With HSE06 on r²SCAN geometries, we obtain for an O atom (bonded to 2 In and 1 Zn; 3.96 Å from the defect) at an O vacancy holding one H (charge -1; as H on metal; the missing O was bonded to 3 In and 1 Zn; nearest metals In at 1.7 Å, Zn at 2.0 Å, In at 2.5 Å, In at 2.7 Å and In at 2.8 Å) in low-density non-crystalline InGaZnO$_4$ (mass density 5.53 g/cm³) (remark: such values missed their lab check; a learned potential made the glass; it may ionize in a larger cell; metals trap two of the electrons, and in HSE06 such forms are almost never as stable as charge +1) a ¹⁷O quadrupole coupling constant (C_Q) of 5.30 MHz.